Calculated properties

| Compound | Space group | System | Functional | Remark | Result | experiment |
|---|---|---|---|---|---|---|
| CrMo2Sc | P2/m, no. 10 | +2% biaxial strain in the (100) plane, other dimensions held | DFT (PBEsol) | - | DOS near E_F (about ±0.2 eV) 1.108 states/eV per atom; Fermi-surface average of v_F 3.390 10⁵ m/s; strain energy E_s 14.76 meV per atom; average in-plane normal stress (+ tensile, − compressive) 7.590 GPa | - |
| Co4RuSi10 | I4/mmm, no. 139 | -2% biaxial strain in the (001) plane | DFT (PBE) | - | DOS near E_F (about ±0.4 eV) 0.393 states/eV per atom; strain energy E_s 5.261 meV per atom; average in-plane normal stress (+ tensile, − compressive) -3.224 GPa | - |
| TiO2 (titanium dioxide) | P4_2/nmc, no. 137 | on the lattice of ZrO2 | DFT (PBE) | without LO-TO splitting | highest phonon wavenumber at q = 0 (without LO–TO splitting) 547 1/cm | unstrained TiO2 (rutile, P42/mnm): highest zone-centre phonon 826 cm⁻¹ (B2g, highest Raman-active mode) |
| FeMoP | Pnma, no. 62 | +1.5% uniaxial strain along [001], other dimensions held | DFT (PBEsol) | - | DOS near E_F (about ±0.4 eV) 0.828 states/eV per atom; strain energy E_s 4.096 meV per atom; applied uniaxial stress (σ > 0 for tension) 7.504 GPa | - |
| Al2PBi | R-3m, no. 166 | - | SevenNet-l3i5 (machine-learned potential) | - | ΔH_f -0.09 eV/atom | - |
| Sc2LuLaO6 | P-3m1, no. 164 | - | DFT (PBEsol) | - | computed energy band gap 3.06 eV | - |
| YSc6InN8 | Cmmm | - | PET-OMAD-S (machine-learned potential) | - | ΔH_f -1.75 eV/atom | - |
| Si4GeC3 | P-43m, no. 215 | - | LAK | doubtful | DOS near E_F (about ±0.2 eV) 0.084 states/eV per atom | - |